HSE06 run on BaAu₂SnSb (space group I4̄m2) finished: electronic density of states near the Fermi level (within about 0.4 eV) = 0.340 states/eV per atom
SCAN run on Ti₅Rh₃ (space group P6₃/mcm), Zr atom occupying a Ti lattice site (Zr_Ti) (8-fold site), 1 in 20 (remark: doubtful: it includes the strain energy of another functional's geometry) finished: energy of substitution = 0.56 eV
r2SCAN+rVV10 run on GeBi₄STe₆ (space group P3̄m1), Sb atom occupying a Bi lattice site (Sb_Bi) (next to 6 Te), 1 in 12 finished: energy of substitution = 0.30 eV
MACE-MPA-0 (machine-learned potential) run on Sn11Si (space group C2) finished: average volume per atom = 30.5 Å3/atom
EV93 run on Ga₅Al₃Se₇S (space group P3m1), P atom occupying a Se lattice site (P_Se) (site 3 of 7), 3.57% P finished: total spin magnetic moment of the cell = 1.006 μ_B, maximum site-projected spin moment = 0.208 μ_B
GAM run on K₂LiGaAs₂ (space group Cmce) finished: calculated minimum direct energy gap = 0.857 eV
PBEsol run on BaAs₂P (space group C2/m) (remark: doubtful: the gap is so narrow that the bands may be inverted) finished: hole effective mass (harmonic mean over directions) = 0.353 m0
PBEsol run on Hf₂Ti₂SnS₁₀, freestanding sheet finished: ionization energy = 6.21 eV
PBEsol run on Ba₂TaAs₃ (space group Cmcm), (100) slab, 19.2 Å film finished: WF = 2.30 eV
r²SCAN run on Na₂ZrF₆ (space group P3̄1m), neutral Zr on the Na site (Zr_Na), 27-atom cell finished: mean radial shift ⟨Δr⟩ of the defect's first neighbours (negative if inward) = -0.100 Å, maximum host-atom displacement Δr_max = 0.146 Å
r²SCAN run on Sn₃GeSi₂N₈ (space group R3m), neutral Si on the N site (Si_N) (next to 1 Ge), 28-atom cell (remark: doubtful: the result may have an error that comes from the set-up or the analysis) finished: mean radial shift ⟨Δr⟩ of the defect's first neighbours (negative if inward) = 0.574 Å
PBEsol run on YSc₂In₃N₆ (space group P4/mmm), Zr atom occupying an Y lattice site (Zr_Y), 1 in 4 finished: calculated E_LUMO − E_HOMO = 0.000 eV
r²SCAN run on PtPd₄Ni₄ (space group I4/mmm) finished: lattice constant a = 8.073 Å, lattice parameter c = 3.658 Å
PBEsol run on Ni₆In₂SnSb (space group P6̄m2), Pt atom occupying a Ni lattice site (Pt_Ni) (next to 2 In, 6 Ni and 3 Sb), 1 in 24 finished: energy of substitution = 0.54 eV
r2SCAN+SOC run on Sr₂AuGe₃ (space group Fmmm), Zn atom occupying an Au lattice site (Zn_Au), 1 in 4 (remark: doubtful: it includes the strain energy of another functional's geometry) finished: energy of substitution = 0.95 eV
r²SCAN run on Hf₅CuZn₄ (space group P4/mmm), neutral vacancy on the Zn sublattice (V_Zn) (site 1 of 2), 40-atom cell, from the pure elements finished: formation energy = 1.89 eV
r²SCAN run on Sr₂HfAlO₆ (space group Fm3̄m), Ca atom occupying a Sr lattice site (Ca_Sr), 1 in 8 finished: lattice constant a = 7.891 Å, average distance from the dopant site to its 12 nearest neighbors = 2.770 Å, relative change in volume per atom = -0.536 %
r²SCAN run on Au₅Cu₄ (space group I4/mmm) finished: electronic density of states near the Fermi level (within about 0.2 eV) = 0.265 states/eV per atom
HSE06 run on MoNbAs₃ (space group C2/m), Ge atom occupying an As lattice site (Ge_As) (next to 3 Mo and 1 Nb), 1 in 18 finished: electronic density of states near the Fermi level (within about 0.4 eV) = 0.333 states/eV per atom
PBEsol run on Ru₄Cu₃O₁₂ (space group Im3̄), P atom occupying an O lattice site (P_O), 1 in 24 finished: energy of substitution = 2.33 eV
r2SCAN+SOC run on Zr4InSiC2 (space group P-6m2), neutral Zr vacancy (site 2 of 2), 32-atom cell, from the pure elements finished: formation energy = 5.07 eV
r²SCAN run on TaNbW6 (space group Imm2), (010) surface, 9.0 Å film finished: mean nearest-neighbour distance = 2.703 Å, height difference between the highest and lowest nuclei in the film = 6.883 Å, shortest interatomic distance = 2.641 Å
PET-MAD-S 1.6 (machine-learned potential) run on BaAgSeF (space group P4/nmm) finished: average volume per atom = 22.6 Å3/atom
vdW-DF run on K3ScTa2O9 (space group P-3m1), neutral O vacancy (next to 2 Ta), 30-atom cell, from the pure elements (remark: doubtful: it includes the strain energy of another functional's geometry) finished: formation energy = 0.49 eV
vdW-DF-cx run on Cs2NaVO4 (space group P21/m), (010) surface, 6.1 Å film (remark: doubtful) finished: calculated VBM–CBM gap = 4.04 eV
PBEsol run on Hf₅S₈ (space group R3̄m), Se atom occupying a S lattice site (Se_S) (3-fold site), 1 in 16 finished: energy of substitution = 0.50 eV
r²SCAN run on Pb₆S₂SeTe₃ (space group C2/m) (remark: doubtful) finished: hole effective mass (harmonic mean over directions) = 0.135 m0
HSE06 run on Si₄C (space group Imm2) finished: electronic density of states near the Fermi level (within about 0.4 eV) = 0.032 states/eV per atom
HSE06 run on RbBaHgBi (space group F4̄3m), (110) slab, 11.9 Å film finished: surface energy σ = 0.28 J/m^2
optB88-vdW run on Ba2Au6ZnGa (space group R-3m), Si substituting for Ga, 1 in 4 finished: electronic density of states near the Fermi level (within about 0.4 eV) = 0.393 states/eV per atom
PET-OMAD-S (machine-learned potential) run on In₂AlN₂P (space group Imm2), (010) slab, 5.0 Å film finished: surface energy σ = 0.30 J/m^2
HSE06 run on TiNi₂Al₅ (space group I4/mmm), neutral interstitial C atom (Cᵢ), 32-atom cell finished: electronic density of states near the Fermi level (within about 0.4 eV) = 0.223 states/eV per atom